Calculated properties

The band of the O-H stretch of hydrogen-bonded OH bonded to Si (one mode per cell) at the reacting site before the step Y-O-H* + HfCl4 → Y-O-HfCl3* + HCl (earlier: YCp3 binds at O-H and loses Cp as CpH, then H2O replaces the grafted group's Cp with OH, releasing CpH (twice)) on α-cristobalite SiO2(101) with a single-silanol density of 4.9 nm⁻² (1.6 nm² cell) was studied in r²SCAN+rVV10 (remark: one OH had gained or lost an atom beforehand, which the equation doesn't show; noisy force constants), where its bond-parallel Cartesian force constant k∥ between the two bonded atoms equals 46.4 eV/Å².